DFT results

## ScTaP2Cl2 in P2/m, at 4 GPa
PBE+D3(BJ) results
volume: 18.0 Å³/atom

## ScInPBr in P4mm
rev-vdW-DF2 results
volume: 27.7 Å³/atom

## SnZrGeSi₃N₈ in R3m, -1.2% uniaxial strain along [0001]
r²SCAN results
hole mass (harmonic mean over directions): 0.577 m_e
energy relative to the unstrained cell: 1.877 meV/atom
uniaxial stress, positive in tension: -4.644 GPa

## cobaltosic oxide (Co₃O₄) in Fd-3m
PBEsol results
remark: not the ground state; doubtful: the gap is so narrow that the bands may be crossed or inverted
calculated band gap: 0.11 eV

## Sn4Ge3 in C2/m
PW91 results
density of states within about 0.2 eV of the Fermi level: 0.467 states/eV per atom

## NiAs-type iron monoxide, +4.5% uniaxial strain along [11-20]
PBE results
magnetic moment: 0.00 μB/atom

## B₂PN, 2D form, -0.8% uniaxial strain along a shortest lattice vector
PBEsol results
ionization potential: 4.72 eV

## AlB₃As₄ in P-43m, -1.5% biaxial strain in the (001) plane
PBEsol results
electron effective mass: 0.31 m_e

## Zr₄C₃N in R-3m
WC results
density of states within about 0.2 eV of the Fermi level: 0.171 states/eV per atom

## GeWO5 in I4mm
PBEsol results
lowest optical phonon at the zone centre (negative if imaginary): -183.2 cm⁻¹

## W₂TaN₃ in P-6m2, -1% biaxial strain in the (0001) plane
PET-OMAD-S (machine-learned potential) results
volume: 10.2 Å³/atom

## CuAu-ordered In₀.₅Ga₀.₅Sb, -3% biaxial strain in the (110) plane
PBE results
energy relative to the unstrained cell: 12.62 meV/atom
mean in-plane stress, positive in tension: -2.105 GPa